DFT results

compound	space group	system	functional	remark	result
Ir3InAl2	P4/mmm	-	WC	doubtful: it includes the strain energy of another functional's geometry	formation energy -0.65 eV per atom
La2RuZn3	R-3m, rhombohedral	neutral zinc on the lanthanum site (ZnLa), 24 atoms per supercell, pure elements as reference	vdW-DF-cx	doubtful: it includes the strain energy of another functional's geometry	energy of formation 0.89 eV
B11 TiAg	-	(101) face, film 8.1 angstroms in thickness	rMS-RPBEl	-	work function φ 3.94 eV
PdNiIn3	P-3m1, trigonal	(10-10) face, film 11.5 angstroms in thickness	HSEsol	-	N(E) within ~0.2 eV of E_F 0.357 states/eV per atom